RPA@r2SCAN predicts that rhombohedral Sb3Se2 (space group R-3m) has a ΔEf of -0.09 eV per atom.
SG4 predicts that monoclinic SrTeF6 (space group C2/m) (remark: doubtful: it includes the strain energy of another functional's geometry) has a ΔEf of -2.73 eV per atom.
OFR2 predicts that trigonal W2TaTi2N5 (space group P3m1) has a ΔEf of -1.12 eV per atom.
SevenNet-0 (machine-learned potential) predicts that trigonal InCuAg4 (space group P3m1) has a ΔEf of 0.07 eV per atom.